DFT results

Task: estimate the MACE-MPA-0 (machine-learned potential) result for a silver-for-ruthenium substitution (Ag_Ru) in RuTa3 [P4/mmm, #123] (1 in every 8 substituted).
Answer: energy of substitution 2.36 eV

Task: estimate the PBEsol result for an aluminum-for-iron substitution (Al_Fe) in ZnPdRhFe [F-43m, #216] (1 in every 8 substituted).
Answer: energy of substitution -2.19 eV

Task: estimate the LDA result for Pt substituting for Ru in VRuCoSi3 [R3m] (1 in 4) (remark: doubtful: it includes the strain energy of another functional's geometry).
Answer: energy of substitution -0.78 eV

Task: estimate the PET-OMAD-S (machine-learned potential) result for a tin-for-indium substitution (Sn_In) (next to 2 As and 2 P) in AlIn4PAs4 [I-4m2, #119] (1 in every 12 substituted).
Answer: energy of substitution 0.43 eV

Task: estimate the r2SCAN result for a carbon-for-nitrogen substitution (C_N) (next to 4 Hf, 1 Mo and 1 Ti) in MoTiHf2N2 [Amm2, #38] (1 in every 8 substituted).
Answer: energy of substitution 1.55 eV

Q: What does r²SCAN+SOC give for an iodine-for-tellurium substitution (I_Te) in CrSc6Te2 [P-62m, #189] (1 in every 6 substituted) (remark: doubtful: it includes the strain energy of another functional's geometry)?
A: The energy of substitution is 1.47 eV.

Q: What does r²SCAN+SOC give for an arsenic-for-silicon substitution (As_Si) (site 1 of 2) in AuCaSrSi3 [Fmmm, #69] (1 in every 12 substituted)?
A: The energy of substitution is -0.17 eV.

Task: estimate the r²SCAN+D3(BJ) result for F substituting for N in pyrite-type GeN2 [Pa-3] (1 in 16).
Answer: energy of substitution -1.02 eV